First-principles data

MACE-MPA-0 (machine-learned potential) predicts that GaScAlBN4 in Aem2 (remark: doubtful: the cell and its end members may not have kept one structure) has an energy of mixing from GaAl2BN4 and GaSc2BN4 in the Aem2 structure of 78.94 meV/atom.